{"compound": "asymmetric Σ75 grain boundary (3 -4 0)/(2 -11 10) (52.2°) of Ir (fcc) with S at the interface", "system": "most stable arrangement found, 3.61 solute atoms per nm²", "method": "r²SCAN", "remark": "the solute changed the boundary's structure", "closest S-Ir approach [Å]": 2.21, "avg. Bader charge (S solutes) [e]": -0.28, "average Voronoi volume of the S solute atoms [Å³]": 16.3}